DFT results

| Formula | System | Theory | Remark | Result |
|---|---|---|---|---|
| hydroxylated m-ZrO2(-111) with 4.5 bridging OH groups per nm² | reaction O-Hf(NEtMe)3* + H2O → O-Hf(NEtMe)2(OH)* + HNEtMe (co-reactant's ligand exchange; following O-H* + Hf(NEtMe)4 → O-Hf(NEtMe)3* + HNEtMe; the grafted Hf is bonded to two O of the surface), periodic surface cell, 1.33 nm² | r2SCAN+rVV10 | - | zero-point energy correction to the activation energy from the adsorbed state -0.10 eV; ZPE correction to the apparent activation barrier, measured from the separated reactants 0.02 eV; ZPE contribution to the adsorption energy of the precursor state before reaction 0.12 eV; difference in zero-point energy between the separated products and the separated reactants (products minus reactants) 0.06 eV |
| bare Rh(111) | reaction WCl5 → WCl4* + Cl* (dissociative adsorption), 0.99 nm² cell | r2SCAN+rVV10 | r2SCAN+rVV10's magnetism here may be an artefact | zero-point energy correction to the activation energy from the adsorbed state -0.01 eV; ZPE correction to the apparent activation barrier, measured from the separated reactants 0.02 eV; ZPE contribution to the adsorption energy of the precursor state before reaction 0.03 eV; zero-point vibrational energy (ZPVE) correction to the reaction energy of the product relative to the separated reactants 0.02 eV |
| 2×1-reconstructed clean Ge(001) | reaction H2O(g) → OH* + H* (dissociative adsorption) at the two atoms of one dimer (bare Ge and bare Ge), periodic surface cell, 2.56 nm² | r2SCAN+rVV10 | - | zero-point energy correction to the activation energy from the adsorbed state -0.16 eV; ZPE correction to the apparent activation barrier, measured from the separated reactants -0.07 eV; ZPE contribution to the adsorption energy of the precursor state before reaction 0.09 eV; zero-point vibrational energy (ZPVE) correction to the reaction energy of the product relative to the separated reactants -0.01 eV |
| clean Ge(001)-2×1 | reaction GeH4(g) → GeH3* + H* (dissociative adsorption; GeH3 goes to the Ge atom and H to the Si atom) at the two atoms of one dimer (bare Ge and bare Si), 2.56 nm² cell | r2SCAN+rVV10 | - | zero-point energy correction to the activation energy from the adsorbed state -0.04 eV; ZPE correction to the apparent activation barrier, measured from the separated reactants -0.01 eV; ZPE contribution to the adsorption energy of the precursor state before reaction 0.03 eV; zero-point vibrational energy (ZPVE) correction to the reaction energy of the product relative to the separated reactants 0.04 eV |
| pristine W(110) surface | reaction RuO4 → RuO3* + O* (dissociative adsorption), periodic surface cell, 1.13 nm² | r2SCAN+rVV10 | a structure isn't fully relaxed; other bonds change too; the path was followed in a higher electronic state; the saddle covers only a later part of the step | zero-point vibrational correction to E_a, from the start of the path -0.02 eV |
| adsorbate-free Si(001)-(2 × 1) | reaction GeH3SiH3(g) → GeH2SiH3* + H* (dissociative adsorption) at the two atoms of one dimer (bare Si and bare Si), slab area 2.36 nm² per cell | r2SCAN+rVV10 | - | zero-point energy correction to the activation barrier from the adsorbed state -0.02 eV; ZPE(TS) − ZPE(separated reactants) 0.00 eV; zero-point vibrational energy (ZPVE) correction to the adsorption energy prior to reaction 0.01 eV; zero-point correction to the reaction energy (from the separated reactants to the product) 0.03 eV |
| otherwise bare GaAs(110) | reaction C2H5* → H* + C2H4(g) (β-hydride elimination; the group's β H atom goes to a surface As atom that is bonded to its site) at two bonded surface atoms (Ga-C2H5 and bare As), periodic surface cell, 1.35 nm² | r2SCAN+rVV10 | - | zero-point energy difference between transition state and initial state -0.19 eV; zero-point energy correction to the reaction energy to the separated products -0.17 eV |
| hydroxylated anatase TiO2(001), with 4.7 terminal OH per nm² | reaction O-TiCl3* + H2O → O-TiCl2(OH)* + HCl (co-reactant's ligand exchange; following O-H* + TiCl4 → O-TiCl3* + HCl; the grafted Ti is bonded to one O and one OH of the surface), 1.28 nm² cell | r2SCAN+rVV10 | - | zero-point energy correction to the activation energy from the adsorbed state -0.03 eV; ZPE correction to the apparent activation barrier, measured from the separated reactants 0.07 eV; ZPE contribution to the adsorption energy of the precursor state before reaction 0.10 eV |